DFT results

trigonal ordered BaAl1.5In0.5O4 (P3) was studied in r2SCAN, where its theoretical E_gap equals 3.45 eV.